At the r2SCAN level, CuMnGeS4 [Imma] shows a square root of the per-axis mean-square displacement (MSD) of Cu at 298 K of 0.104 Å, a square root of the per-axis mean-square displacement (MSD) of Mn at 298 K of 0.084 Å, a square root of the per-axis mean-square displacement (MSD) of Ge at 298 K of 0.092 Å and a square root of the per-axis mean-square displacement (MSD) of S at 298 K of 0.091 Å. According to r2SCAN+rVV10 and r2SCAN, SrAg$_{2}$SiSe$_{4}$ [I222, no. 23] has a phonon frequency ω of the mode with the highest Raman intensity of 223 cm⁻¹, an integrated intensity of the strongest Raman line as a percentage of the total of 41, a scattering efficiency per unit path length and solid angle of the strongest Raman peak of 2200 ×10⁻⁹ per cm per sr, a total Raman efficiency S$_{tot}$ of 5400 ×10⁻⁹ per cm per sr and an average high-frequency dielectric constant ε$_{∞}$ of 6.83. According to r2SCAN, arsenopyrite-type rhodium diphosphide has a temperature derivative of the valence band maximum energy at 300 K without thermal expansion of 0.14 meV/K, a zero-point renormalization of the valence band maximum at fixed lattice parameters of 38 meV and an electron–phonon renormalisation of the valence band maximum at 300 K with fixed lattice parameters of 63 meV. According to r2SCAN, HoAlO3 [Pnma] (remark: 4f levels left out) has a calculated band gap E$_{g}$ of 6.55 eV.